Calculated properties

rev-vdW-DF2 with HSE06 band edges predicts that Na on B's site in h-BN (space group P63/mmc) (with the pure elements as reservoirs) (remark: not converged with the cell's size; not checked against measurements) has a formation energy ΔE_f with the Fermi level at the center of the bandgap of 7.43 eV and a most stable charge state with the Fermi level at midgap of -1 e.